DFT results

Fe₃Ge (No. 221), Ge-site Ru, sublattice concentration 1/8 / DFT-PBEsol / mean density of states in a window of roughly ±0.4 eV centred on E_F: 0.998 states/eV per atom / degree of spin polarisation around E_F: -25.88 % / maximum site-projected spin moment: 2.196 μ_B
W₅Mo₅Ge₆ (No. 1) / DFT (LDA) / mean density of states in a window of roughly ±0.4 eV centred on E_F: 0.647 states/eV per atom
Sn2GeTe4 (P-1), neutral Kr interstitial, 35-atom cell / DFT-HSE06 / mean density of states in a window of roughly ±0.4 eV centred on E_F: 0.350 states/eV per atom
Ga₂Al₂N₃As (No. 1), As-site S (next to 1 Al and 3 Ga), sublattice concentration 1/4 / r2SCAN+D3(BJ)-ATM / mean density of states in a window of roughly ±0.4 eV centred on E_F: 0.081 states/eV per atom
Lu₃TlC (No. 221), C-site Cl, sublattice concentration 1/8 / TM / mean density of states in a window of roughly ±0.4 eV centred on E_F: 0.289 states/eV per atom
Mg₃RhPt₂ (No. 164) / DFT (LDA) / mean density of states in a window of roughly ±0.4 eV centred on E_F: 0.246 states/eV per atom
Mg₂ZrFeRh₄ (No. 123), Mg-site Ca (site 2 of 2), sublattice concentration 1/8 / r2SCAN+rVV10 / mean density of states in a window of roughly ±0.4 eV centred on E_F: 0.280 states/eV per atom / degree of spin polarisation around E_F: -3.69 % / total magnetic moment per cell: 17.3 μ_B / maximum site-projected spin moment: 3.515 μ_B
Zr₃Pt₂AuAl₃ (No. 157), neutral antisite Au on the Al sublattice, cell size N_atoms = 54 / HISS / mean density of states in a window of roughly ±0.4 eV centred on E_F: 0.407 states/eV per atom
Ti6N2O (P-31m), neutral Ti vacancy, 27-atom cell / DFT-HSE06 / mean density of states in a window of roughly ±0.4 eV centred on E_F: 0.482 states/eV per atom
L12 FePd₃, Fe-site W, sublattice concentration 1/8 / BEEF-vdW / mean density of states in a window of roughly ±0.4 eV centred on E_F: 1.058 states/eV per atom / degree of spin polarisation around E_F: -48.33 % / total magnetic moment per cell: 30.05 μ_B / maximum site-projected spin moment: 3.353 μ_B
Pt₂In₃ (No. 164), In-site Ta (6-fold site), sublattice concentration 1/18 / DFT-PBEsol / mean density of states in a window of roughly ±0.4 eV centred on E_F: 0.318 states/eV per atom
ZrCo6Ge6 (Immm) / r2SCAN+SOC / mean density of states in a window of roughly ±0.4 eV centred on E_F: 0.603 states/eV per atom
Mg₆IrZn (No. 139), Zn-site Sn, sublattice concentration 1/9 / HSE12s / mean density of states in a window of roughly ±0.4 eV centred on E_F: 0.270 states/eV per atom
RbCu4Se3 (P4/mmm), Zn substituting for Cu, 1 in 16 / r2SCAN+SOC / mean density of states in a window of roughly ±0.4 eV centred on E_F: 0.406 states/eV per atom
W2MoGe3Si3 (Fmm2) / DFT-PBEsol (remark: doubtful: it relaxed to a cell whose proportions differ from the given one's by over 8%) / mean density of states in a window of roughly ±0.4 eV centred on E_F: 0.202 states/eV per atom
Cu₃SbSe₄ (No. 31), neutral Cu vacancy (site 2 of 2), cell size N_atoms = 32 / DFT-HSE06 / mean density of states in a window of roughly ±0.4 eV centred on E_F: 0.227 states/eV per atom
Ti₃Co₂Ga₃ (No. 157), neutral Co vacancy, cell size N_atoms = 24 / DFT-PBEsol / mean density of states in a window of roughly ±0.4 eV centred on E_F: 0.655 states/eV per atom
PdPt₅Sn₈ (No. 10) / DFT-PBEsol / mean density of states in a window of roughly ±0.4 eV centred on E_F: 0.332 states/eV per atom / enthalpy of mixing ΔH_mix from the R3̄m end members Pt₃Sn₄ and Pd₃Sn₄: -4.417 meV per atom
Pt₃Cu₂Al₁₀ (No. 139), neutral Al vacancy (next to 6 Al, 2 Cu and 2 Pt), cell size N_atoms = 30 / r2SCAN-L / mean density of states in a window of roughly ±0.4 eV centred on E_F: 0.373 states/eV per atom
Mg₃ZrIr₄ (No. 123), neutral Mg vacancy (site 3 of 3), cell size N_atoms = 32 / DFT-r2SCAN / mean density of states in a window of roughly ±0.4 eV centred on E_F: 0.445 states/eV per atom
Mn₆B₂Si (No. 71), neutral Si vacancy (12-fold site), cell size N_atoms = 36 / HSE12 / mean density of states in a window of roughly ±0.4 eV centred on E_F: 0.297 states/eV per atom / degree of spin polarisation around E_F: -19.65 % / total magnetic moment per cell: 74.2 μ_B / maximum site-projected spin moment: 3.406 μ_B
Mo (Im-3m) / DFT-r2SCAN / mean density of states in a window of roughly ±0.4 eV centred on E_F: 0.623 states/eV per atom / G_H: 123.6 GPa / Young's modulus E in the Hill approximation: 322.1 GPa / elastic constant C11: 487.9 GPa / elastic constant C12: 164.0 GPa / elastic constant C44: 103.1 GPa [experimental value: shear modulus 122 GPa (bcc), Young's modulus 317 GPa (bcc, 293 K), C11 463.7 GPa (single crystal, 273 K), C12 176 GPa (bcc), C44 109.2 GPa (bcc, 298 K)]
Nb₆MoSn (No. 200), neutral Nb vacancy, cell size N_atoms = 32 / r2SCAN+D3(BJ) / mean density of states in a window of roughly ±0.4 eV centred on E_F: 0.794 states/eV per atom
Pt₅NiAl₉ (No. 156), neutral Al vacancy (site 4 of 9), cell size N_atoms = 45 / DFT-r2SCAN (remark: doubtful) / mean density of states in a window of roughly ±0.4 eV centred on E_F: 0.230 states/eV per atom